Computed values

* amorphous mixed oxide of indium, gallium and zinc in the atomic proportions 1:1:4, In atom (bonded to 5 O; 3.18 Å from the defect) at interstitial H (charge +1; as a hydroxyl; nearest metals Zn at 2.4 Å, Zn at 2.5 Å, Zn at 2.5 Å, Zn at 2.7 Å and In at 3.2 Å): LAK on r²SCAN geometries (remark: such values missed their lab check, which had only other elements; a learned potential made the glass) ¹¹⁵In NMR quadrupolar coupling parameter C_Q 251 MHz
* amorphous mixed oxide of indium, gallium and zinc in the atomic proportions 2:3:1, Ga atom (bonded to 5 O; 3.98 Å from the defect) at interstitial H (charge -1; as H on metal; nearest metals Ga at 1.7 Å, Zn at 1.8 Å, Ga at 2.7 Å, Ga at 3.1 Å and In at 3.2 Å): LAK on r²SCAN geometries (remark: such values missed their lab check; a learned potential made the glass; usually not the lowest form at this charge; the sign means little, as η is near 1) ⁷¹Ga quadrupole coupling constant (C_Q) 7.0 MHz